cubic GaP, C replacing Ga (CGa) | DD-RSH-CAM (remark: this method missed its lab check) | transition level above valence band (+1/0): 1.23 eV | transition level below conduction band (+1/0): 1.08 eV | transition level above valence band (0/-1): 1.50 eV | transition level below conduction band (0/-1): 0.81 eV [measured: GaP (F-43m): defect level above the valence band = 0.054 eV (for C, acceptor)]
Se_i within the layer of freestanding monolayer WSe2 (2H phase) under a biaxial tensile strain of 2% | r2SCAN+rVV10 (remark: the same atoms are lower as another defect; such values missed their lab check) | transition level above valence band (+1/0): 0.51 eV | transition level below conduction band (+1/0): 0.95 eV | transition level relative to the vacuum level (+1/0): -4.93 eV | transition level above valence band (0/-1): 1.61 eV | transition level below conduction band (0/-1): -0.16 eV | transition level relative to the vacuum level (0/-1): -3.83 eV